{"compound": "CuTe2I", "space_group": "P21/c", "method": "r2SCAN+rVV10", "size of the I NMR quadrupolar coupling C_Q [MHz]": 272, "frequency of the uppermost I NQR line [MHz]": 73.8}
{"compound": "MnZrSe3", "space_group": "P21/m", "method": "r2SCAN+rVV10", "size of the Zr NMR quadrupolar coupling C_Q [MHz]": 6.88, "frequency of the uppermost Zr NQR line [MHz]": 1.91}